Computed values

| formula | case | functional | isotropic ¹³C hyperfine coupling a [MHz] | axial ¹³C hyperfine coupling b (A∥ = a + 2b) [MHz] | net spin on the atom (in its Voronoi cell) [electrons] |
|---|---|---|---|---|---|
| diamond (C) | substitutional Os dopant (Os_C), charge +1, spin 1/2, about D2d symmetry, nucleus: C with 4 C at 1.54 to 1.56 Å, 2.97 Å from the atom with the most spin, mean of 8 alike | DD-PBE0 on HSE06 geometries | -1.30 | 0.61 | -0.001 |